Calculated properties

compound, space group, case, method, remark, result
ordered NaCl0.75Br0.25, No. 123, -, DFT-PBEsol, -, harmonic average of the effective mass of holes over crystal directions 0.861 m₀
LiAuClI, No. 25, -, r²SCAN+D4, doubtful, harmonic average of the effective mass of holes over crystal directions 0.519 m₀
Ca2TiSiO6, Fm-3m, +1.5% biaxial strain in the (001) plane, DFT-PBE, doubtful, harmonic average of the effective mass of holes over crystal directions 1.073 m₀
ordered Mg0.5Zn0.5O, No. 12, on the lattice of MgMnO2, DFT-r2SCAN, -, harmonic average of the effective mass of holes over crystal directions 1.182 m₀
Ge2AlTaO6, No. 123, -, DFT-PBEsol, doubtful, harmonic average of the effective mass of holes over crystal directions 0.438 m₀
ordered Mg0.25Cd0.75S0.375Se0.625, No. 8, +2% biaxial strain in the (001) plane, DFT-PBE, -, harmonic average of the effective mass of holes over crystal directions 0.341 m₀; E_strained − E_unstrained 4.153 meV atom⁻¹; ⟨σ_∥⟩ (tension positive) 1.295 GPa
SnSi5C6, No. 156, -2.4% biaxial strain in the (0001) plane, TPSS, -, harmonic average of the effective mass of holes over crystal directions 0.587 m₀
Ta2Mo2O11, No. 166, +0.75% uniaxial strain along [11-20], DFT (LDA), doubtful, harmonic average of the effective mass of holes over crystal directions 2.148 m₀
ordered Ba0.5Sr0.5TiO3, No. 6, -1.5% uniaxial strain along [100], LDA+U, doubtful, harmonic average of the effective mass of holes over crystal directions 1.226 m₀
SrCrO4, I41/amd, -, DFT-PBEsol, doubtful, harmonic average of the effective mass of holes over crystal directions 5.095 m₀
Ba3Zr2SnO9, No. 65, -, DFT-PBE, doubtful, harmonic average of the effective mass of holes over crystal directions 1.221 m₀
CaMgGe, No. 216, -, WC, doubtful, harmonic average of the effective mass of holes over crystal directions 1.080 m₀
HfWO5, No. 107, -, DFT-PBEsol, doubtful, harmonic average of the effective mass of holes over crystal directions 1.479 m₀
wurtzite AlN, P63mc, +1% biaxial strain in the (10-10) plane, MS2, -, harmonic average of the effective mass of holes over crystal directions 0.642 m₀
SnPtS4, P3m1, -0.8% biaxial strain in the (0001) plane, PBE+D3(BJ), doubtful, harmonic average of the effective mass of holes over crystal directions 1.398 m₀
Mg3CdZn2O6, No. 156, -, DFT-r2SCAN, -, harmonic average of the effective mass of holes over crystal directions 0.999 m₀
H2InFeO4, Pm, -, DFT-PBE, not the ground state; doubtful, harmonic average of the effective mass of holes over crystal directions 1.695 m₀
HfZrSeS3O2, -, "2D sheet, +1% biaxial strain in its plane", DFT-PBEsol, -, harmonic average of the effective mass of holes over crystal directions 0.370 m₀; E_strained − E_unstrained 1.790 meV atom⁻¹; average in-plane stress (tensile positive) 1.294 N/m
magnesium zirconate, No. 8, "-3.6% biaxial strain in the (001) plane, other dimensions held", GLLB-SC, -, harmonic average of the effective mass of holes over crystal directions 1.651 m₀
CsLaZr2O6, No. 38, -, DFT-r2SCAN, -, harmonic average of the effective mass of holes over crystal directions 1.408 m₀
ordered Mg0.375Cd0.375Zn0.25O, No. 25, "+3% biaxial strain in the (001) plane, other dimensions held", DFT-PBE, -, harmonic average of the effective mass of holes over crystal directions 4.641 m₀; E_strained − E_unstrained 17.74 meV atom⁻¹; ⟨σ_∥⟩ (tension positive) 7.998 GPa
Ga4PAs3, I-42m, "-4.5% biaxial strain in the (001) plane, other dimensions held", TASK, -, harmonic average of the effective mass of holes over crystal directions 0.192 m₀
BaPbTi2O6, No. 6, -, DFT-PBE, -, harmonic average of the effective mass of holes over crystal directions 0.606 m₀
lithium metagermanate, No. 36, "+1% biaxial strain in the (010) plane, other dimensions held", DFT-PBE, doubtful, harmonic average of the effective mass of holes over crystal directions 3.209 m₀